Computed values

SiHF(ads) on HfSi(210) (Si-term., b < c < a)
functional: rev-vdW-DF2
shortest F–Hf bond length between adsorbate and surface: 2.22 Å
shortest bond from adsorbate Si to surface Si: 2.46 Å
shortest Si–Hf bond length between adsorbate and surface: 2.61 Å
intramolecular F–Si bond length of the adsorbed species: 1.80 Å
intramolecular Si–H bond length of the adsorbed species: 1.50 Å